PBEsol run on Pb2Lu2ZnW2O12 (space group R-3, rhombohedral) finished: theoretical density = 9.809 g cm⁻³, average distance from each atom to its closest neighbor = 2.023 angstrom, unit-cell edge length a = 5.557 angstrom, c = 26.38 angstrom, mean distance between the lutetium site and the 9 closest atoms = 2.443 angstrom
GW (G0W0 from PBE) run on HfN (space group P63/mmc, hexagonal), uniaxially strained by -2.25% along [0001] finished: density of states within about 0.2 eV of the Fermi energy = 0.213 states/eV per atom
WC run on Zn4SSe2Te (space group Pmm2, orthorhombic), P = 1 GPa finished: V/N = 23.0 Å³ per atom
HSE06 run on SrGaSiH (space group P3m1, trigonal), +2.4% (10-10) biaxial strain finished: calculated band-gap energy = 0.87 eV